aluminum nitride (AlN), hafnium substitutional on aluminum neighboring an oxygen substitutional on nitrogen, charge +1, spin 1/2, about C1 symmetry, nucleus: Al with 4 N at 1.88 to 1.90 Å, 5.28 Å from the atom with the most spin
functional: r2SCAN on HSE06 geometries
²⁷Al nuclear quadrupole coupling constant (NQCC): -1.76 MHz
net spin within the atom's Voronoi cell: 0.010 electrons